An interstitial palladium atom (Pdᵢ) in polar orthorhombic hafnia (Pca2₁) was studied in r2SCAN with HSE06 band edges (remark: a further charge may be stable; a lower state may be missing), where its highest stable defect charge state equals 4 e and its lowest stable defect charge state equals -4 e.

Within HSE06, a cadmium dopant on a silicon site (Cd_Si) in 4H-silicon carbide (site 2b, first coordination shell 4 × C, average site–C distance 1.89 Å) is found to have a highest stable defect charge state of 1 e and a lowest stable defect charge state of -2 e.

Within r2SCAN+rVV10 with HSE06 band edges, an interstitial silicon atom (Siᵢ) in 2H-tungsten diselenide (remark: a lower state may be missing; a further charge may be stable) is found to have a highest stable defect charge state of 2 e and a lowest stable defect charge state of -2 e.

Au on Hf's site in HfZrO4 (P-1) (an ordered alloy) was studied in r2SCAN with HSE06 band edges, where its highest stable defect charge state equals 1 e and its lowest stable defect charge state equals -3 e.